DFT results

- hafnium zirconate in Pc, no. 7, Ta(Hf)–Mg(Hf) complex, polar orthorhombic phase, Hf and Zr in alternate (001) planes, charge -2, spin 1/2, about C1 symmetry, nucleus: O with 1 Ta at 2.05 Å, 1 Zr at 2.13 Å and 1 Hf at 2.16 Å, 2.05 Å from the atom with the most spin: r2SCAN on HSE06 geometries electric quadrupole interaction constant eQV_zz/h of O-17 2.40 MHz, integrated spin magnetization in the atom's Voronoi volume 0.037 electrons
- adsorbate-free Ru (0001) facet, C atom (bonded to O and 3 C; one of 4 alike) of intact adsorbed Hf(OtBu)4, coverage 0.63 per nm²: r2SCAN on r2SCAN+rVV10 geometries net Bader charge of the carbon atom in the ground state 0.57 e, QTAIM charge of C in the presence of the core hole, including the hole's charge -0.53 e, screening electrons gained by the adsorbate with the core hole (Bader count, which overstates charge transfer) 0.53, peak-to-peak variation of the initial-state carbon 1s shift among like atoms 0.48 eV